Calculated properties

| Compound | Symmetry | Method | Barrier height for layer gliding [meV/Å²] | Interlayer slip barrier (harder-to-shear interface if there are two) [meV/Å²] |
|---|---|---|---|---|
| Ba2LaCu2Si2 | R-3m, no. 166 | r2SCAN+rVV10 | 0.22 | 0.22 |